Calculated properties

## SiO2(001) [P41212] on top of monoclinic TaON(100)
r2SCAN+rVV10 results
interface separation energy: 2.93 J/m^2
shortest nearest-neighbour distance across the interface: 1.65 Å
interface dipole (ID): 1.10 eV